formula	space group	case	functional	remark	result
spinel trinickel tetrasulfide	-	uniaxially strained by +3% along [111]	PET-OMat-S (machine-learned potential)	-	energy relative to the unstrained cell 5.039 meV/atom; uniaxial stress, positive in tension 3.791 GPa
BrNZn$_{2}$	No. 62	-2.4% biaxial strain parallel to (100)	GGA-PBE	-	energy relative to the unstrained cell 6.631 meV/atom; mean in-plane stress, positive in tension -2.415 GPa
NbS$_{3}$Se$_{2}$Ta$_{2}$Te$_{3}$W	No. 156	-3% biaxial strain parallel to (0001)	rVV10	doubtful	energy relative to the unstrained cell 23.30 meV/atom
zinc-blende carborundum	-	-2% biaxial strain parallel to (111)	GGA-PBE	-	energy relative to the unstrained cell 16.12 meV/atom; mean in-plane stress, positive in tension -12.52 GPa
corundum-type dititanium trioxide	-	+2% biaxial strain parallel to (10$\bar{1}$0)	GGA-PBE	-	energy relative to the unstrained cell 8.246 meV/atom; mean in-plane stress, positive in tension 6.294 GPa
ordered Hf$_{0.5}$Ti$_{0.5}$O$_{2}$	No. 119	-0.8% biaxial strain parallel to (001)	GGA-PBEsol	-	energy relative to the unstrained cell 1.462 meV/atom; mean in-plane stress, positive in tension -2.253 GPa
SeTeW	-	isolated sheet, biaxial strain ε$_{∥}$ = +1.5%	GGA-PBE	-	energy relative to the unstrained cell 5.614 meV/atom; mean in-plane stress, positive in tension 1.735 N/m
Zr2TiSnS8	C2/m	+1.6% biaxial strain in the (100) plane	LDA	-	energy relative to the unstrained cell 2.391 meV/atom; mean in-plane stress, positive in tension 1.119 GPa
ZrBr4	P2/c	+1.5% biaxial strain in the (001) plane	PET-OMat-S+D3(BJ) (machine-learned potential)	-	energy relative to the unstrained cell 0.884 meV/atom; mean in-plane stress, positive in tension 0.271 GPa
marcasite-type RuSb2	Pnnm	-2% biaxial strain in the (001) plane	TPSS	-	energy relative to the unstrained cell 18.53 meV/atom; mean in-plane stress, positive in tension -7.091 GPa
TiSnS4	Imma	+3.6% shear strain between [010] and [001]	MACE-MPA-0 (machine-learned potential)	-	energy relative to the unstrained cell 2.465 meV/atom; shear stress 0.992 GPa
BaTiO3	Amm2	-2.4% biaxial strain in the (001) plane	PET-MAD-S 1.6 (machine-learned potential)	-	energy relative to the unstrained cell 16.39 meV/atom; mean in-plane stress, positive in tension -8.834 GPa
ordered In$_{0.5}$Ga$_{0.5}$Te	No. 187	-0.8% biaxial strain parallel to (0001)	PET-OMAD-S+D3(BJ) (machine-learned potential)	-	energy relative to the unstrained cell 0.934 meV/atom; mean in-plane stress, positive in tension -0.630 GPa
ordered PbS$_{0.5}$Se$_{0.5}$	No. 123	uniaxially strained by +3% along [001]	GGA-PBEsol	-	energy relative to the unstrained cell 9.061 meV/atom; uniaxial stress, positive in tension 3.463 GPa
B$_{2}$LaO$_{6}$Sc	No. 148	+1.5% strain along [11$\bar{2}$0], no Poisson relaxation	SCAN	-	energy relative to the unstrained cell 1.932 meV/atom; uniaxial stress, positive in tension 4.081 GPa
SnHgSeTe	Pmm2	-1% uniaxial strain along [001]	MACE-MPA-0 (machine-learned potential)	-	energy relative to the unstrained cell 0.142 meV/atom; uniaxial stress, positive in tension -0.148 GPa